First-principles data

[r2SCAN+D3(BJ)] CdCl2-type CdBr2, -1.2% isotropic strain within the (0001) plane: calculated minimum direct band gap = 3.542 eV; vs experimental value: unstrained CdBr2 (R-3m): band gap = 4.5 eV
[DFT-PBEsol] CaBa3 (space group Pm-3m): mean density of states in a window of roughly ±0.2 eV centred on E_F = 1.940 states/eV per atom, C11 = 8.56 GPa, C12 = 9.90 GPa, C44 = 9.79 GPa
[DFT-PBEsol] inverse perovskite Ti3InC: lowest optical phonon frequency at Γ (imaginary shown as negative) = 168.6 cm⁻¹, λ = 0.257, electron MFP at room temperature = 4.177 nm
[DFT-PBEsol] Ta3Ru2Ti (space group No. 123): mean density of states in a window of roughly ±0.2 eV centred on E_F = 0.698 states/eV per atom, Voigt–Reuss–Hill shear modulus = 64.53 GPa, Hill-averaged Young's modulus = 177.0 GPa, C11 = 283.5 GPa, C12 = 238.5 GPa, C13 = 182.4 GPa
[WC] NbWAl6 (space group No. 65): calculated energy gap = 0.00 eV
[PET-OMAD-S (machine-learned potential)] ordered Sc0.5Ga0.5N (space group No. 166), +1% isotropic strain within the (0001) plane: cell volume per atom = 10.4 Å³/atom
[DFT-PBE] Li3AgCl4 (space group No. 221): cell volume per atom = 19.1 Å³/atom
[DFT-PBEsol] ZrMoN2 (space group No. 187): lowest optical phonon frequency at Γ (imaginary shown as negative) = 135.9 cm⁻¹, phonon-limited electrical resistivity ρ_c at room temperature = 96.21 μΩ·cm, electron MFP at room temperature = 1.965 nm
[DFT-PBEsol] wurtzite BP, at 4 gigapascals: ΔV/V_0 = -2.230 %
[DFT-PBEsol] hcp Cd (space group P63/mmc), +4.5% shear strain between [0001] and [11-20]: mean NN distance = 2.968 Å, shortest Cd–X distance (X in the first shell) = 2.968 Å, maximum first-shell Cd–neighbour separation r_max = 3.295 Å
[DFT-PBEsol] B2 MgPd: density ρ = 7.001 g cm⁻³, mean NN distance = 2.721 Å, lattice parameter a = 3.142 Å, mean distance between the palladium site and the 8 closest atoms = 2.721 Å; vs experimental value: a = 3.12 Å (B2)
[r2SCAN+D4] Ga4PN3 (space group P-43m): cell volume per atom = 13.3 Å³/atom
[WC] TiRuNiAl (space group P4mm): mean density of states in a window of roughly ±0.2 eV centred on E_F = 0.371 states/eV per atom, average v_F = 3.696 10⁵ m/s
[DFT-PBE] NbRhCo2 (space group No. 123): mean density of states in a window of roughly ±0.2 eV centred on E_F = 0.863 states/eV per atom, average v_F = 3.147 10⁵ m/s
[DFT-PBEsol] TiTaNb2C4 (space group No. 123): enthalpy of formation = -0.75 eV/atom
[Stillinger-Weber (force field)] CdHgSeTe (space group No. 156) (remark: without LO-TO splitting): top zone-centre optical mode = 223 cm⁻¹